First-principles data

[r²SCAN] Ni substituting for Al at the Σ3 (111)[1-10] symmetric tilt grain boundary in CsCl-type RuAl, 6.49 solute atoms per nm² (remark: the functionals differ on the solute's moment): μ(Ni solute) = 0.24 Bohr magnetons